Calculated properties

r²SCAN molecular dynamics gives the recoil ejection of Cu from the surface of copper (111) (clean starting surface, added oxygen coverage 6.1 nm⁻²) (Cu launched straight out along the surface normal, E_recoil = 7.139 eV, 9×Cu-Cu + 1×Cu-O bonds, 1.13 Å under the highest atom, A = 0.66 nm², T = 0 K, one run) a greatest force pulling the Cu back of 2.09 eV/Å, a rise of the Cu at the greatest force of 3.68 Å, an angle of its flight from the normal (as the Cu comes clear) of 34 degrees, a kinetic energy of its lateral motion (as the Cu comes clear) of 0.26 eV, a kinetic energy of the slab (as the Cu comes clear) of 0.51 eV and a largest displacement in the slab (as the Cu comes clear) of 0.81 Å.